[RPBE] PtAg2Se (Cmcm, #63), (010)-oriented surface: surface energy = 0.12 J/m2
[r2SCAN meta-GGA] Fe5Al3 (Im-3m, #229), (100)-oriented surface: surface energy = 2.02 J/m2
[r2SCAN meta-GGA] Ta4NiAl (P4/mcc, #124), (110)-oriented surface, no spin: surface energy = 2.98 J/m2
[r2SCAN+rVV10] Tl2CdBr2Cl2 (Ama2, #40), (102)-oriented surface: surface energy = 0.30 J/m2
[r2SCAN meta-GGA] Zr3Cu4Ge2 (P-62m, #189), (11-21)-oriented surface: surface energy = 1.82 J/m2
[r2SCAN meta-GGA] TiZn16Ge15As8P24 (P1, #1), (110)-oriented surface: surface energy = 0.87 J/m2
[r2SCAN meta-GGA] Ca3La4O9 (Cc, #9), (20-3)-oriented surface: surface energy = 1.02 J/m2
[r2SCAN+rVV10] ScTe2 (P-3m1, #164), (0001)-oriented surface: surface energy = 0.20 J/m2
[DFT (PBEsol)] ε-Ti2N (P42/mnm, #136), (211)-oriented surface: surface energy = 2.78 J/m2
[r2SCAN meta-GGA] Gd2Si2O7 (P21/c, #14), (10-1)-oriented surface: surface energy = 0.73 J/m2
[r2SCAN meta-GGA] melilite-type Ba2CoGe2O7, (101)-oriented surface: surface energy = 0.81 J/m2
[r2SCAN meta-GGA] Mg18Zn17SnSe18S18 (P3m1, #156), (10-10)-oriented surface: surface energy = 0.42 J/m2